DFT (LDA) gives the rutile polymorph of TiO2 ((101) film strained 25% of the way to the lattice of RhO2, space group P21/c, the ideal rutile cell's axes, single domain at 0 K and fixed strain) (remark: the same calculation in r2SCAN+rVV10 missed its lab check; functionals disagree over twofold along one direction; undoped rutile TiO2 comes out much too soft) a lowest principal static permittivity of 171, a middle principal static permittivity of 188 and a highest principal static permittivity of 297.
HSE06 on r2SCAN geometries predicts that a Ga atom (neighbours O at 1.90, 1.93, 1.94, 1.94, 2.05 and 2.16 Å; nearest metal Ga at 2.99 Å; 4.32 Å from the defect) at an O vacancy (charge +1; the missing O was bonded to 3 Ga; nearest metals Ga at 1.9 Å, Ga at 2.3 Å, Ga at 2.9 Å, Ga at 3.2 Å and Ga at 3.5 Å) in amorphous Ga2O3 (remark: not checked against measurements; a learned potential made the glass; this method's Ga and In couplings were 30 to 70% too small in two measured radicals; the isotropic part lacks core polarization; this form is never the stable one in HSE06) has an isotropic ⁶⁹Ga hyperfine coupling of 23.4 MHz, a principal ⁶⁹Ga hyperfine value (smallest in size) of 23.0 MHz, a principal ⁶⁹Ga hyperfine value (middle in size) of 23.1 MHz and a principal ⁶⁹Ga hyperfine value (largest in size) of 24.2 MHz.
optB88-vdW//rev-vdW-DF2 predicts that the dissociation of adsorbed CH2N into adsorbed CH2 and N on the Ni/Si-terminated NiSi(111) surface (remark: not checked against measurements) has a reaction energy (each species adsorbed separately) of -0.13 eV.
rev-vdW-DF2 gives H2O adsorbed on the clean Ru(10-10) surface (undissociated, 1.09 molecules/nm²) a shortest bond from adsorbate O to surface Ru of 2.26 Å.
RPBE//rev-vdW-DF2 gives the splitting of the cyclic adsorbate CH2CH2CHCHCH into adsorbed CpH and one hydrogen adatom on the silicon-terminated (111) facet of CoSi2 an activation barrier from the adsorbed reactant of 0.66 eV.
r2SCAN on r2SCAN+rVV10 geometries gives intact adsorbed BuNH2 on Mo(110)-(2×1) with 0.5 ML of O in threefold hollow sites (surface coverage 0.89 nm⁻²) a work function with the adsorbate of 4.06 eV.
LC-ωPBE + transition-state theory with a kT/h prefactor predicts that a Ge dangling bond (backed by two Ge and one Si) near the interface of SiO2 on relaxed Si0.25Ge0.75(001) (0.5 Å into the Si0.25Ge0.75 from interface 2, total charge 0, reaction: Ge• + H2 → Ge-H + H) (remark: one path at one site in one model; the released atom ends up bonded, not free; more than one step, with one saddle converged; the same calculation in HSE06 missed its lab check) has a log10 of the zero-point-corrected forward rate per second (at 125 °C) of -2.4 and a log10 of the zero-point-corrected forward rate per second (at 400 °C) of 4.1.
r2SCAN+rVV10 predicts that H2O adsorbed on a full inhibitor layer of butanethiol (bound by BuSH + OH* → C4H9S* + H2O; 5.6 per nm²) on Cu2O(100) with 5.6 bridging OH per nm² (a model of copper's native oxide) (1.43 nm² cell) has a shortest distance from the molecule's H to the surface's C of 2.48 Å and a net Bader charge of the adsorbed molecule of 0.00 e.
HSE06 on r2SCAN geometries gives an O atom (of a hydroxyl; neighbours Ga at 1.95 Å (which has 4 O), In at 2.31 Å (5 O), In at 2.37 Å (5 O); H at 0.983 Å; 0.98 Å from the defect) at interstitial H (charge +1; as a hydroxyl; nearest metals Ga at 2.4 Å, Ga at 2.6 Å, In at 2.7 Å, In at 2.8 Å and In at 2.8 Å) in non-crystalline InGaZnO4 (remark: such values missed their lab check; a learned potential made the glass) a quadrupole coupling C_Q of ¹⁷O of -4.62 MHz and a field-gradient asymmetry η of 0.81.
scalar-relativistic Hartree-Fock gives an isolated pair of neutral B and Re atoms (lowest electronic state found, relative to the separate atoms) (remark: not checked against measurements; lacks spin-orbit coupling, which matters here) an interaction energy (1.3 Å apart) of 9.071 eV, an interaction energy (1.4 Å apart) of 5.060 eV, an interaction energy (1.5 Å apart) of 2.609 eV and an interaction energy (1.6 Å apart) of 1.017 eV.
r2SCAN+rVV10 gives the reaction MoCl5 → MoCl4* + Cl* at a full inhibitor layer of trimethoxy(phenyl)silane (bound by SiPh(OMe)3 → SiC9H13O3* + ½ H2; 1.3 per nm²), less one molecule per cell, on clean tungsten (110) surface (1.48 nm² supercell) (remark: not checked against measurements; an unconfirmed saddle) a transition-state energy (relative to the separated reactants) of -6.76 eV, an activation barrier (from the adsorbed state) of 0.14 eV and a shift of the transition-state energy by the inhibitor (inhibited less uninhibited surface, each at its best site) of 0.00 eV.
B3LYP-D4/C-PCM with no outer waters gives [BiCl3(H2O)3] (solvent: water) (six-coordinate octahedral, total spin 0) a highest harmonic wavenumber of 3824 cm-1.
r2SCAN+rVV10 gives the etch step (*Si)3Si(CH3) + HCl(g) → (*Si)2SiCl(CH3) + *SiH (HCl breaking the Si-Si back bond) on CH3-Si(111) (every atop Si site bearing one CH3) (1.15 nm² surface cell) (remark: its k-points omit Γ, so the gap may be too wide) a highest occupied level of the slab (before the step, relative to vacuum) of -4.10 eV and a lowest unoccupied level of the slab (before the step, relative to vacuum) of -2.71 eV.
scalar-relativistic CCSD(T) predicts that the helium–cadmium neutral-atom pair in isolation (ΔE = E_pair − ΣE_atom, lowest electronic state identified) (remark: not checked against measurements) has an interaction energy (0.7 Å apart) of 78.76 eV, an interaction energy (0.8 Å apart) of 50.78 eV, an interaction energy (0.9 Å apart) of 33.27 eV, an interaction energy (1 Å apart) of 21.99 eV, an interaction energy (1.1 Å apart) of 14.71 eV and an interaction energy (1.2 Å apart) of 10.01 eV.
DFT (LDA) gives perovskite SrTiO3 with 1 W for Ti and 1 Sr vacancy in 8 formula units (lowest arrangement found, stress-free, space group R3, pseudocubic axes a ≤ b ≤ c) (remark: the same calculation in PBEsol on the r2SCAN+rVV10 structure missed its lab check) an optical permittivity along a of 6.25, an optical permittivity along b of 6.25 and an optical permittivity along c of 6.25.
r2SCAN ΔSCF gives an In atom (neighbours O at 2.12, 2.14, 2.19, 2.20, 2.23 and 2.25 Å; nearest metal Zn at 3.17 Å) in amorphous In-Ga-Zn oxide (In:Ga:Zn = 4:2:3) (defect-free, quenched sample 1) (remark: not checked against measurements; a learned potential made the glass) a core-level In 3d binding-energy shift (relative to its element's mean in the defect-free film) of -0.48 eV.
r2SCAN with semicore states predicts that a Zn atom (bonded to 4 O at 1.91 to 2.02 Å) in amorphous mixed oxide of indium, gallium and zinc in the atomic proportions 2:1:2 (defect-free, melt-quenched sample 3) (remark: such values missed their lab check; a learned potential made the glass) has a quadrupole coupling C_Q of ⁶⁷Zn of 20.3 MHz.
HSE06 ΔSCF on r2SCAN+rVV10 geometries gives a C atom (in C5H13O2Si; bonded to 2 H and 2 C) of the adsorbed product of the step O-H* + Si(nPr)(OMe)3 → O-Si(nPr)(OMe)2* + MeOH on amorphous SiO2 with a surface OH density of 4.1 nm⁻² (surface coverage 0.69 nm⁻²) (remark: its lab check passed, but had no case like this; one small patch, and a learned potential made the glass; the surface is metastable, as it has a lower form; the product may have lower forms) a core-level C 1s binding energy (from the vacuum level of the adsorbate-free surface, calibrated to one measured line) of 290.89 eV.
r2SCAN+rVV10 gives Mn adatom on free-standing O-doped 1H-WS2 monolayer (one upper-face S replaced by O) (initial adsorption site, atom arriving from below) (remark: this method missed its lab check) a height above the sheet's mid-plane of -3.26 Å.
hybrid DFT (HSE06) predicts that an O vacancy near the SiO2/GaN interface, polar faces of GaN (0.7 Å into the amorphous SiO2 from interface 1, the Ga face, (0001), of GaN against SiO2, total charge +2, reaction: H in the O vacancy + H on a nearby anion → the vacancy + H2) (remark: one path at one site in one model; the reactants have a lower arrangement; not checked against measurements) has a forward barrier of 1.68 eV and a reaction energy (final less initial state) of 0.72 eV.
CCSD(T)//PBE0-D3(BJ) predicts that the gas-phase reaction BiMe2Ph → BiMe2 + Ph (remark: not checked against measurements) has a bond dissociation enthalpy at 298 K of 260.0 kJ/mol.
r2SCAN on r2SCAN+rVV10 geometries predicts that one He atom in glassy HfAl2O5 (lowest-energy site in one cell, centered 2.24 Å from the nearest atom of the pristine glass, shortest contact He–O 2.31 Å) (remark: not checked against measurements; a learned potential made the glass) has a solution energy (from the free gas, negative if bound) of 0.44 eV.
ωB97M-V/SMD//B3LYP-D4 predicts that the reaction of H3O⁺(aq) with the ZrO2 model cluster Zr(OH)2F-OZr(OH)3 that hydrolyzes the Zr–O bond (3 extra explicit H2O, [etchant] = 1 M, hydrolysis pathway) (remark: this method missed its lab check; includes the metal's uptake of water; the metal may hold too few waters; forms with a further bridge, which can be much lower, were left out) has an electronic energy of the reactant complex relative to the separated reactants of -189.7 kJ/mol, an electronic energy of the transition state relative to the separated reactants (Zr-O breaks) of -130.0 kJ/mol and an electronic energy of the product complex relative to the separated reactants of -146.8 kJ/mol.
PBE0-D3(BJ)//ωB97X-D3(BJ) predicts that the gas-phase dissociative ionization e⁻ + TiCl(NH3) → TiCl + NH3⁺ + 2 e⁻ (remark: not checked against measurements; a ground state's spin is unsure) has a thermochemical threshold energy at 0 K of 11.13 eV.